Within DFT (PBEsol), magnesium incorporated on the aluminum sublattice (MgAl) (site 1 of 3) in InAlN2 in P3m1 (1 in 9) (remark: doubtful) is found to have a total spin magnetic moment of the cell of 0.244 μB and a maximum spin magnetic moment on a single atom of 0.030 μB.